r2SCAN+rVV10 gives Cs2CoMnF6 [I4/mmm] a formation enthalpy of -2.81 eV/atom. r2SCAN+U predicts that Na₃Li₅Fe₄O₁₂ [P1, triclinic] (remark: the magnetic order is undecided) has a net magnetic moment μ of 0.00 μB per atom. DFT-r2SCAN gives U₄RhGa₁₂ [Im3̄m, cubic] a net magnetic moment μ of 0.00 μB per atom. DFT-r2SCAN predicts that Sc4Ta3N5 [P-3m1] has a net magnetic moment μ of 0.00 μB per atom. r2SCAN+U predicts that MnVO4 [P2/c] has a ρ_calc of 4.78 g/cm³, a signed distance to the hull of all other phases (positive above) of 49 meV per atom and a density of states at the Fermi level of 0.05 per eV per atom. r2SCAN+U, with Eu²⁺ and U = 5 eV predicts that LiEuCl₃ [Cmcm, orthorhombic] has an energy position of the first unoccupied 4f state from r²SCAN+U of 12.1 eV and an energy position of the topmost occupied 4f state from r²SCAN+U of 1.7 eV. PBEsol+DMFT at 600 K, paramagnetic predicts that Sr2FeOsO6 [I4/m] (double counting: following, kelvin: 600) has a largest PM-state long-lived site magnetic moment along one axis calculated with DMFT of 4.6 μ_B and a maximum DMFT instantaneous local moment √⟨m_z²⟩ of 4.67 μ_B. r2SCAN+rVV10 gives CuV₃Se₅ [P1, triclinic] a formation enthalpy of -0.62 eV/atom. DFT-r2SCAN predicts that TiNiAl [P4₁22, tetragonal] has a ρ_calc of 5.35 g/cm³, a signed distance to the hull of all other phases (positive above) of 25 meV per atom, an atomization energy per atom of 4.86 eV/atom and a density of states at the Fermi level of 0.96 per eV per atom. DFT-r2SCAN predicts that Fe6GaSn [Fm-3m] has a net magnetic moment μ of 1.90 μB per atom. DFT-r2SCAN gives Li2PdTeO6 [R3] a ρ_calc of 5.28 g/cm³, a signed distance to the hull of all other phases (positive above) of -31 meV per atom and an atomization energy per atom of 4.00 eV/atom. DFT-PBE gives K₂LiNiH₆ [Fm3̄m, cubic] a ρ_calc of 2.12 g/cm³, a signed distance to the hull of all other phases (positive above) of 76 meV per atom, an atomization energy per atom of 2.34 eV/atom and a density of states at the Fermi level of 0.21 per eV per atom.